Calculated properties

[RPBE ΔSCF on r2SCAN+rVV10 geometries] clean C54-TiSi2(001) slab, surface Ti atom (bonded to 8 Si, and to N of the adsorbate; 0.1 Å above the adsorbate-free surface's top heavy atom) beside intact adsorbed HNMe2, adsorbed at a surface density of 0.64 × 10¹⁴ per cm² (remark: its lab check passed, but had no case like this; the thin slab distorts; the surface is metastable, as it has a lower form; its calibration, in a metal, may not carry over): core-level Ti 2p3/2 binding energy (from the Fermi level, calibrated to one measured line) = 454.03 eV
[r2SCAN ΔSCF on r2SCAN+rVV10 geometries] bare TiN(100), surface Ti atom (bonded to H and 5 N; 0.1 Å above the adsorbate-free surface's top heavy atom) beside reacted HCl (split into Cl (on Ti) and H (on Ti)), coverage 0.86 per nm² (remark: its lab check passed, but had no case like this; its calibration, in a metal, may not carry over; other products may be lower): core-level Ti 2p3/2 binding energy (from the Fermi level, calibrated to one measured line) = 455.03 eV